Simulation summary

At the DFT (PBEsol) level, NiSi [No. 59] shows an electronic DOS in a window of about ±0.4 eV centered on the Fermi energy of 0.281 states/eV per atom. At the DFT (PBEsol) level, TaPd2Zn [No. 123] shows an E_f of -0.5 eV per atom. At the DFT (PBEsol) level, an As atom occupying a Se lattice site (As_Se) (next to 3 Cr and 1 In) in InCr4CoSe8 [No. 119] (1 in every 16 substituted) shows an electronic DOS in a window of about ±0.4 eV centered on the Fermi energy of 0.421 states/eV per atom, a degree of spin polarisation around EF of 73.40 %, a total spin magnetic moment of the cell of 18.67 μB and a maximum local spin moment of 2.850 μB. According to DFT (LDA), an Ag atom occupying a Pd lattice site (Ag_Pd) (site 1 of 2) in Sr8Pd5Au [No. 82] (x_Ag = 20%) has an electronic DOS in a window of about ±0.4 eV centered on the Fermi energy of 0.485 states/eV per atom.